DFT results

Task: estimate the HSE06 result for the complex formed by Zn at the Al position and an Al vacancy in sapphire (Al2O3) (charge -2, spin 1, about C1 symmetry, nucleus: O with 3 Al at 1.82 to 2.01 Å and 1 Zn at 2.15 Å, 4.92 Å from the atom with the most spin).
Answer: ¹⁷O principal hyperfine coupling constant (smallest in magnitude) -5.82 MHz, ¹⁷O HFC principal value Aii (second largest in magnitude) -5.95 MHz, principal component of A(¹⁷O) with the largest absolute value -36.4 MHz and core contribution to the ¹⁷O Fermi contact term 8.32 MHz

Q: What does HSE06 give for Cl on O's site next to F on O's site in monoclinic ZrO2 in P21/c (charge -1, spin 1/2, on the O site with 3 Zr at a mean 2.09 Å and the O site with 3 Zr at a mean 2.09 Å, about C1 symmetry, nucleus: O with 4 Zr at 2.15 to 2.26 Å, 3.81 Å from the atom with the most spin) (remark: this charge is never the stable one)?
A: The ¹⁷O principal hyperfine coupling constant (smallest in magnitude) is 2.31 MHz, the ¹⁷O HFC principal value Aii (second largest in magnitude) is 2.72 MHz, the principal component of A(¹⁷O) with the largest absolute value is -7.83 MHz and the core contribution to the ¹⁷O Fermi contact term is 2.14 MHz.

Q: What does HSE06 give for the complex formed by F at the O position and Ti at the Hf position in HfZrO4 in Pc (polar orthorhombic phase, Hf and Zr in alternate (001) planes, charge 0, spin 1/2, on the O site with 2 Hf and 1 Zr at a mean 2.11 Å, about C1 symmetry, nucleus: O with 1 Ti at 2.10 Å, 2 Zr at 2.12 to 2.25 Å and 1 Hf at 2.21 Å, 2.1 Å from the atom with the most spin)?
A: The ¹⁷O principal hyperfine coupling constant (smallest in magnitude) is -1.67 MHz, the ¹⁷O HFC principal value Aii (second largest in magnitude) is 4.78 MHz, the principal component of A(¹⁷O) with the largest absolute value is 5.01 MHz and the core contribution to the ¹⁷O Fermi contact term is 0.47 MHz.

Q: What does HSE06 give for Te at the O position in beta-Ga2O3 (charge +1, spin 1/2, on the O site with 3 Ga at a mean 1.91 Å, about Cs symmetry, nucleus: O with 3 Ga at 1.87 to 1.97 Å, 2.74 Å from the atom with the most spin, mean of 2 alike) (remark: this charge is never the stable one)?
A: The ¹⁷O principal hyperfine coupling constant (smallest in magnitude) is -35.9 MHz, the ¹⁷O HFC principal value Aii (second largest in magnitude) is -36.6 MHz, the principal component of A(¹⁷O) with the largest absolute value is -83.0 MHz and the core contribution to the ¹⁷O Fermi contact term is 12.5 MHz.

Task: estimate the HSE06 result for the complex formed by Sn at the Hf position and a N interstitial defect in monoclinic HfO2 (charge 0, spin 1/2, about C1 symmetry, nucleus: O with 1 Sn at 2.02 Å and 2 Hf at 2.02 to 2.13 Å, 2.76 Å from the atom with the most spin).
Answer: ¹⁷O principal hyperfine coupling constant (smallest in magnitude) -5.55 MHz, ¹⁷O HFC principal value Aii (second largest in magnitude) -5.91 MHz, principal component of A(¹⁷O) with the largest absolute value -15.9 MHz and core contribution to the ¹⁷O Fermi contact term 2.40 MHz